Calculated properties

With PBE0-D3(BJ), we obtain for the gas-phase reaction MnCp(C2Me2)(CO)2 → MnCp(C2Me2)(CO) + CO (C2Me2: 2-butyne) (remark: this method missed its lab check; a ground state's spin is unsure) a reaction enthalpy for bond cleavage at 298 K of 117.1 kJ/mol and an entropy of reaction at 298 K and 1 bar of 184 J/(mol K).

Calculations on the gas-phase reaction Zr(NMe2)4(C2H4) → Zr(NMe2)4 + C2H4 with PBE0-D3(BJ) (remark: not checked against measurements; a ligand is only loosely held) yield a reaction enthalpy for bond cleavage at 298 K of 13.5 kJ/mol and an entropy of reaction at 298 K and 1 bar of 124 J/(mol K).